With DFT (LDA), we obtain for the (11-20) surface of PtCuAl3 in P3m1 (4.2 Å film) (remark: doubtful: it includes the strain energy of another functional's geometry) an E$_{surf}$ of 1.6 J m⁻². With PBE+D3, we obtain for the CuBi (11-20) surface in P6$_3$/mmc (8.7 Å film) an E$_{surf}$ of 0.9 J m⁻². With WC, we obtain for the (110) surface of K2ClBr in P4/mmm (13.1 Å film) (remark: doubtful: it includes the strain energy of another functional's geometry) an E$_{surf}$ of 0.1 J m⁻². With DFT-PBE, we obtain for the CoCuSn$_2$ (10-10) surface in P-3m1 (10.3 Å film) (remark: doubtful: it includes the strain energy of another functional's geometry) an E$_{surf}$ of 1.0 J m⁻².